Crystal, Space group, System, Method, Result
PbTa2V2O11, "R-3m, #166", p-type carriers, HSE06+SOC, Seebeck coefficient S at T = 900 K and doping concentration 1e+18 cm⁻³ 812 uV/K; Seebeck coefficient S at T = 900 K and doping concentration 1e+19 cm⁻³ 614 uV/K; Seebeck coefficient S at T = 900 K and doping concentration 1e+20 cm⁻³ 417 uV/K; Seebeck coefficient S at T = 900 K and doping concentration 1e+21 cm⁻³ 228 uV/K
vanadium dioxide, "Pnma, #62", at a temperature of 600 K, r²SCAN+U, third-order force as a percentage of the second-order force for classical thermal displacements 21; percentage contribution of four-phonon processes to the scattering of heat-carrying phonons 21; off-diagonal contribution to lattice thermal conductivity in percent 11